{"formula": "Mn3Ga4", "sg": "R-3m", "xc": "DFT-PBEsol", "mean atomic volume [Å³/atom]": 14}
{"formula": "IrPt3Ge4", "sg": "Pm", "xc": "DFT-r2SCAN", "mean density of states in a window of roughly ±0.4 eV centred on EF [states/eV per atom]": 0.254}
{"formula": "Rb2KOCl", "sg": "Cmcm", "case": "(110) surface, 7.9 Å thick", "xc": "DFT-HSE06", "specific surface energy [J m⁻²]": 0.2}
{"formula": "Cs2IrCl4Br2", "sg": "I4/mmm", "xc": "MACE-MPA-0 (machine-learned potential)", "mean atomic volume [Å³/atom]": 35}
{"formula": "Ir7Rh2", "sg": "P-31m", "case": "(10-10) surface, 8.1 Å thick", "xc": "DFT-PBEsol", "remark": "doubtful", "mean density of states in a window of roughly ±0.2 eV centred on EF [states/eV per atom]": 1.223}
{"formula": "LaPtAs", "case": "(110) film, ca. 7 Å thick, in the ordered crystal's own setting, outermost La sites occupied by Y", "xc": "DFT-PBEsol", "remark": "doubtful", "WF [eV]": 4.0}
{"formula": "PdAu3Sn6", "sg": "P3m1", "case": "(11-20) surface, 9.0 Å thick", "xc": "DFT-r2SCAN", "calculated Eg [eV]": 0.0}
{"formula": "Ca2ScTaO6", "sg": "Fm-3m", "xc": "rSCAN", "formation enthalpy [eV per atom]": -3.4}
{"formula": "CoNi3Si8", "sg": "Fmmm", "xc": "DFT-PBEsol", "mean density of states in a window of roughly ±0.4 eV centred on EF [states/eV per atom]": 0.190}
{"formula": "Rb2ReBr6", "sg": "Fm-3m", "xc": "LDA (VWN)", "remark": "not the ground state", "magnetic moment [μB/atom]": 0.3}
{"formula": "RbKAlF5", "sg": "Pmmm", "case": "point defect Tl_{K}, 1 of 4 replaced", "xc": "PBEsol+D3(BJ)", "calculated largest Eg near the Fermi energy [eV]": 5.590, "calculated electronic gap between occupied and empty levels [eV]": 5.590}
{"formula": "BaMg4In8", "sg": "C2/m", "case": "neutral Mg vacancy, 26-atom cell", "xc": "DFT-r2SCAN", "avg. 1NN radial relaxation around the defect (+ outward, − inward) [Å]": -0.084, "maximum displacement of a host atom from its unrelaxed position [Å]": 0.178}
{"formula": "WCo2Pt", "sg": "I-4m2", "case": "(100) surface, 7.3 Å thick", "xc": "DFT-PBEsol", "specific surface energy [J m⁻²]": 3.2}
{"formula": "Zr2Pt2GaAl", "sg": "P-6m2", "case": "point defect Hg_{Ga}, 1 of 6 replaced", "xc": "rVV10", "remark": "doubtful: it includes the strain energy of another functional's geometry", "substitution energy [eV]": 1.3}
{"formula": "HfZrS2Te2", "sg": "C2/m", "case": "sheet, thickness of 3 layers", "xc": "r2SCAN+SOC", "mean density of states in a window of roughly ±0.2 eV centred on EF [states/eV per atom]": 0.118}
{"formula": "HfIn2", "case": "(010) film, about 14 Å thick, with Cd for the outermost In", "xc": "DFT-HSE06", "mean density of states in a window of roughly ±0.2 eV centred on EF [states/eV per atom]": 0.457}